Simulation summary

[optB88-vdW on rev-vdW-DF2 geometries] Cu(100) (clean surface), ordered monolayer of the sulfonic acid C18H38O3S (R-SO3H → RSO3* + ½ H2, R = octadecyl), 4.51 × 10¹⁴ molecules/cm², 2 per cell (remark: not checked against measurements; noisy by about 0.05 eV): WF of the uncoated surface = 4.83 eV